Calculations on V2TiWO8 in Pm (under +1.8% shear between [010] and [001]) with SevenNet-0 (machine-learned potential) yield a total energy per atom referenced to zero strain of 0.376 meV atom⁻¹ and a shear stress of 0.707 GPa.
Calculations on Mn4ZnAlO8 in F-43m with PBE+U yield a calculated lowest unoccupied minus highest occupied band energy on the Brillouin-zone sampling grid (can exceed the band gap, 0 if smaller than 0.1 eV) of 0.00 eV.
Calculations on Ga3Al2Sb5 in R3m with DFT (PBE) yield a density ρ of 4.816 g/cm3, a nearest-neighbor distance averaged over all atoms of 2.691 Å, a length of lattice vector a of 4.401 Å, a c lattice constant of 53.77 Å and an average Sb-site bond length (4 nearest neighbors) of 2.693 Å.
With PBE+D3(BJ), we obtain for TaNb2VO10 in Pm (+1.5% uniaxial strain along [100], other dimensions held) a calculated minimum direct energy gap of 2.068 eV.